At the GGA-PBEsol level, the band of the Si-N stretch of NH2 bonded to Si (mixed with the motion of the slab's own bonds; 4 modes per cell) at the reacting site after the step N-H* + HfCl4 → N-HfCl3* + HCl on α-cristobalite SiO2(101) with 4.9 NH2 per nm² (1.6 nm² cell) (remark: such values missed their lab check in r2SCAN+rVV10; one of several forms of this termination; the product may have lower forms) shows a harmonic wavenumber (intensity-weighted mean) of 860 cm-1.